First-principles data

| Crystal | Space group | Theory | Dimensionless Fröhlich parameter α (holes) | E$_b$ of the large hole polaron [meV] | Fröhlich polaron mass for holes [m₀] | ⟨ħω_LO⟩ [meV] | ε$_∞$ (polaron model input) | Static relative permittivity ε$_s$ entering the polaron model |
|---|---|---|---|---|---|---|---|---|
| Li1 Se2 Tl1 Zn1 | No. 156 | r2SCAN | 1.45 | 26.4 | 0.422 | 18 | 6.96 | 15.5 |